{"formula": "tetragonal AlInP₂ (100) [zincblende (110)] with a cubic GaP (110) overlayer", "xc": "r2SCAN+rVV10", "work of separation [J/m²]": 2.10, "shortest distance across [Å]": 2.37, "interface dipole [eV]": 0.0505}